amorphous In-Ga oxide (In:Ga = 1:5), O atom (bonded to 1 In and 2 Ga; 2.90 Å from the defect) at an O vacancy holding one H (charge -1; as H on metal; the missing O was bonded to 1 In and 2 Ga; nearest metals Ga at 1.4 Å, Ga at 1.6 Å, In at 2.4 Å, Ga at 2.8 Å and Ga at 3.4 Å) by LAK on r2SCAN geometries (remark: such values missed their lab check; a learned potential made the glass; metals trap two of the electrons, and in HSE06 such forms are almost never as stable as charge +1) -> C_Q (e²qQ/h) of ¹⁷O 5.59 MHz
amorphous Ga-Zn mixed oxide with a molar Ga-to-Zn ratio of 1:2, O atom (bonded to 1 Ga and 2 Zn at 1.85 to 2.00 Å), quenched structure 7, no defects by LAK on r2SCAN geometries (remark: such values missed their lab check; a learned potential made the glass) -> C_Q (e²qQ/h) of ¹⁷O 4.03 MHz
amorphous In-Ga-Zn-O (In:Ga:Zn = 2:1:3), O atom (bonded to 1 In, 1 Ga and 2 Zn; 2.84 Å from the defect) at an O vacancy (charge 0; the missing O was bonded to 3 In and 1 Zn; nearest metals In at 1.9 Å, Zn at 2.3 Å, In at 2.4 Å, In at 2.5 Å and Zn at 2.8 Å) by LAK on r2SCAN geometries (remark: such values missed their lab check; a learned potential made the glass; it may ionize in a larger cell) -> C_Q (e²qQ/h) of ¹⁷O -2.17 MHz
amorphous In-Ga oxide (In:Ga = 2:1), O atom (bonded to 3 In and 1 Ga at 2.00 to 2.29 Å), defect-free, quenched sample 7 by r2SCAN with semicore states (remark: such values missed their lab check; a learned potential made the glass; the sign means little, as η is near 1) -> C_Q (e²qQ/h) of ¹⁷O -2.03 MHz
amorphous In-Ga-Zn-O (In:Ga:Zn = 1:2:1), O atom (bonded to 2 In and 2 Zn; 2.84 Å from the defect) at interstitial H (charge +1; as a hydroxyl; nearest metals Zn at 2.3 Å, In at 2.4 Å, Ga at 2.6 Å, In at 2.6 Å and Ga at 2.8 Å) by HSE06 on r2SCAN geometries (remark: such values missed their lab check; a learned potential made the glass) -> C_Q (e²qQ/h) of ¹⁷O -2.15 MHz
amorphous In-Zn mixed oxide with a molar In-to-Zn ratio of 5:1, O atom (bonded to 4 In; 3.34 Å from the defect) at interstitial H (charge -1; as H on metal; nearest metals In at 1.8 Å, In at 2.2 Å, In at 2.8 Å, In at 3.0 Å and In at 3.3 Å) by LAK on r2SCAN geometries (remark: such values missed their lab check; a learned potential made the glass; the structure isn't a minimum in HSE06; usually not the lowest form at this charge) -> C_Q (e²qQ/h) of ¹⁷O 3.28 MHz
amorphous Ga-Zn mixed oxide with a molar Ga-to-Zn ratio of 1:1, O atom (bonded to 3 Ga and 1 Zn; 3.14 Å from the defect) at an O vacancy holding one H (charge -1; as H on metal; the missing O was bonded to 2 Ga and 1 Zn; nearest metals Ga at 1.2 Å, Ga at 1.7 Å, Zn at 2.7 Å, Ga at 3.5 Å and Zn at 3.6 Å) by HSE06 on r2SCAN geometries (remark: such values missed their lab check; a learned potential made the glass; metals trap two of the electrons; the sign means little, as η is near 1) -> C_Q (e²qQ/h) of ¹⁷O 3.74 MHz
amorphous Ga-Zn mixed oxide with a molar Ga-to-Zn ratio of 1:5, O atom (bonded to 4 Zn; 3.39 Å from the defect) at an O vacancy (charge +2; the missing O was bonded to 1 Ga and 3 Zn; nearest metals Zn at 1.8 Å, Zn at 2.1 Å, Zn at 2.3 Å, Ga at 2.5 Å and Zn at 3.2 Å) by LAK on r2SCAN geometries (remark: such values missed their lab check; a learned potential made the glass) -> C_Q (e²qQ/h) of ¹⁷O 1.51 MHz
amorphous In-Zn mixed oxide with a molar In-to-Zn ratio of 2:1, O atom (bonded to 3 In and 1 Zn; 2.88 Å from the defect) at an O vacancy (charge 0; the missing O was bonded to 3 In; nearest metals In at 1.6 Å, In at 2.0 Å, In at 2.4 Å, Zn at 3.1 Å and In at 3.5 Å) by LAK on r2SCAN geometries (remark: such values missed their lab check; a learned potential made the glass) -> C_Q (e²qQ/h) of ¹⁷O -2.26 MHz
amorphous Ga-Zn mixed oxide with a molar Ga-to-Zn ratio of 2:1, O atom (bonded to 3 Ga; 3.03 Å from the defect) at an O vacancy holding one H (charge +1; as H on metal; the missing O was bonded to 2 Ga and 2 Zn; nearest metals Ga at 2.2 Å, Zn at 2.4 Å, Ga at 2.4 Å, Zn at 2.6 Å and Ga at 3.5 Å) by r²SCAN (remark: such values missed their lab check; a learned potential made the glass) -> C_Q (e²qQ/h) of ¹⁷O 6.33 MHz, electric field gradient asymmetry parameter 0.14
amorphous In-Ga-Zn oxide (In:Ga:Zn = 1:4:1), O atom (bonded to 2 Ga and 1 Zn; 3.21 Å from the defect) at interstitial H (charge -1; as a hydroxyl; nearest metals Ga at 2.4 Å, Ga at 2.5 Å, In at 2.5 Å, Ga at 3.3 Å and Ga at 3.5 Å) by r²SCAN (remark: such values missed their lab check; a learned potential made the glass; the structure isn't a minimum in HSE06; metals trap two of the electrons, and in HSE06 such forms are almost never as stable as charge +1; includes a lasting rearrangement of the glass) -> C_Q (e²qQ/h) of ¹⁷O 2.96 MHz, electric field gradient asymmetry parameter 0.36
amorphous In-Ga-Zn-O (In:Ga:Zn = 10:1:1), O atom (bonded to 4 In; 3.74 Å from the defect) at an O vacancy holding one H (charge +1; as H on metal; the missing O was bonded to 1 In, 1 Ga and 1 Zn; nearest metals Ga at 1.8 Å, Zn at 2.0 Å, In at 2.2 Å, In at 3.3 Å and In at 3.7 Å) by r²SCAN (remark: such values missed their lab check; a learned potential made the glass; the structure isn't a minimum in HSE06) -> C_Q (e²qQ/h) of ¹⁷O 2.57 MHz, electric field gradient asymmetry parameter 0.67
amorphous In-Zn mixed oxide with a molar In-to-Zn ratio of 1:3, O atom (bonded to 1 In and 3 Zn; 3.55 Å from the defect) at an O vacancy (charge 0; the missing O was bonded to 2 In and 1 Zn; nearest metals Zn at 1.2 Å, In at 1.9 Å, In at 2.1 Å, Zn at 3.2 Å and Zn at 3.4 Å) by LAK on r2SCAN geometries (remark: such values missed their lab check; a learned potential made the glass; the sign means little, as η is near 1) -> C_Q (e²qQ/h) of ¹⁷O -1.95 MHz
amorphous In-Zn mixed oxide with a molar In-to-Zn ratio of 1:2, O atom (bonded to 2 In and 2 Zn at 1.93 to 2.30 Å) (the higher in coupling of 2 such), quenched structure 4, no defects by LAK on r2SCAN geometries (remark: such values missed their lab check; a learned potential made the glass) -> C_Q (e²qQ/h) of ¹⁷O 3.28 MHz
amorphous In-Ga mixed oxide with a molar In-to-Ga ratio of 1:2, O atom (bonded to 1 In and 2 Ga; 2.93 Å from the defect) at an O vacancy (charge 0; the missing O was bonded to 1 In and 2 Ga; nearest metals Ga at 1.2 Å, In at 2.2 Å, Ga at 2.6 Å, Ga at 2.8 Å and Ga at 3.5 Å) by LAK on r2SCAN geometries (remark: such values missed their lab check; a learned potential made the glass) -> C_Q (e²qQ/h) of ¹⁷O 4.63 MHz
amorphous In-Ga-Zn-O (In:Ga:Zn = 3:2:1), O atom (bonded to 1 In, 2 Ga and 1 Zn at 1.85 to 2.52 Å), quenched structure 3, no defects by LAK on r2SCAN geometries (remark: such values missed their lab check; a learned potential made the glass) -> C_Q (e²qQ/h) of ¹⁷O 3.55 MHz
amorphous In-Ga-Zn-O (In:Ga:Zn = 5:1:3), O atom (bonded to 3 In; 3.57 Å from the defect) at an O vacancy holding one H (charge -1; as H on metal; the missing O was bonded to 2 In and 2 Zn; nearest metals In at 1.6 Å, In at 2.0 Å, Zn at 2.1 Å, Zn at 3.2 Å and Zn at 3.5 Å) by HSE06 on r2SCAN geometries (remark: such values missed their lab check; a learned potential made the glass; metals trap two of the electrons, and in HSE06 such forms are almost never as stable as charge +1) -> C_Q (e²qQ/h) of ¹⁷O 4.78 MHz
amorphous Ga2O3, O atom (bonded to 3 Ga; 3.12 Å from the defect) at interstitial H (charge -1; as a hydroxyl; nearest metals Ga at 2.5 Å, Ga at 2.5 Å, Ga at 2.7 Å, Ga at 2.9 Å and Ga at 3.1 Å) by LAK on r2SCAN geometries (remark: such values missed their lab check; a learned potential made the glass; metals trap two of the electrons) -> C_Q (e²qQ/h) of ¹⁷O 5.50 MHz
amorphous In-Ga oxide (In:Ga = 3:1), O atom (bonded to 1 In and 2 Ga; to 2 In and 2 Ga without the defect; 3.27 Å from the defect) at an O vacancy (charge +2; the missing O was bonded to 3 In and 1 Ga; nearest metals In at 1.9 Å, In at 2.2 Å, Ga at 2.4 Å, In at 2.6 Å and In at 3.3 Å) by HSE06 on r2SCAN geometries (remark: such values missed their lab check; a learned potential made the glass) -> C_Q (e²qQ/h) of ¹⁷O 2.89 MHz
amorphous In-Ga-Zn-O (In:Ga:Zn = 2:3:1), O atom (bonded to 2 In, 1 Ga and 1 Zn; 2.90 Å from the defect) at interstitial H (charge -1; as H on metal; nearest metals In at 1.8 Å, Ga at 1.9 Å, In at 2.5 Å, Zn at 2.6 Å and In at 3.2 Å) by r²SCAN (remark: such values missed their lab check; a learned potential made the glass; usually not the lowest form at this charge; the sign means little, as η is near 1) -> C_Q (e²qQ/h) of ¹⁷O 2.79 MHz, electric field gradient asymmetry parameter 0.92
amorphous In-Ga oxide (In:Ga = 1:1), O atom (bonded to 3 Ga; 2.43 Å from the defect) at interstitial H (charge +1; as a hydroxyl; nearest metals Ga at 2.5 Å, In at 2.6 Å, Ga at 2.6 Å, Ga at 2.7 Å and In at 2.8 Å) by r²SCAN (remark: such values missed their lab check; a learned potential made the glass; includes a lasting rearrangement of the glass) -> C_Q (e²qQ/h) of ¹⁷O 6.21 MHz, electric field gradient asymmetry parameter 0.33
amorphous In-Zn mixed oxide with a molar In-to-Zn ratio of 1:1, O atom (bonded to 1 In and 2 Zn; to 2 In and 2 Zn without the defect; 3.81 Å from the defect) at interstitial H (charge -1; as a hydroxyl; nearest metals Zn at 2.4 Å, Zn at 2.5 Å, Zn at 2.8 Å, Zn at 2.8 Å and Zn at 2.8 Å) by r²SCAN (remark: such values missed their lab check; a learned potential made the glass; it may ionize in a larger cell; metals trap two of the electrons, and in HSE06 such forms are almost never as stable as charge +1; the sign means little, as η is near 1) -> C_Q (e²qQ/h) of ¹⁷O 2.79 MHz, electric field gradient asymmetry parameter 0.92
amorphous In-Ga-Zn-O (In:Ga:Zn = 2:1:1), O atom (bonded to 2 Ga; to 1 In and 2 Ga without the defect; 2.58 Å from the defect) at an O vacancy with one H 3.7 Å away (charge -1; as H on metal; the missing O was bonded to 1 In, 1 Ga and 1 Zn; the metals nearest to the vacant site are In at 2.2 Å, In at 2.6 Å, Ga at 3.3 Å, Zn at 3.6 Å and Ga at 3.8 Å) by HSE06 on r2SCAN geometries (remark: such values missed their lab check; a learned potential made the glass; it may ionize in a larger cell; metals trap two of the electrons, and in HSE06 such forms are almost never as stable as charge +1; includes a lasting rearrangement of the glass) -> C_Q (e²qQ/h) of ¹⁷O 4.50 MHz
melt-quenched amorphous InGaZnO4 (quench rate 3 K/ps), O atom (bonded to 1 In and 2 Ga; 2.95 Å from the defect) at an O vacancy holding one H (charge +1; as H on metal; the missing O was bonded to 1 In, 1 Ga and 1 Zn; nearest metals Ga at 1.9 Å, Zn at 1.9 Å, In at 2.2 Å, Ga at 3.5 Å and Ga at 3.5 Å) by HSE06 on r2SCAN geometries (remark: such values missed their lab check; a learned potential made the glass) -> C_Q (e²qQ/h) of ¹⁷O 5.88 MHz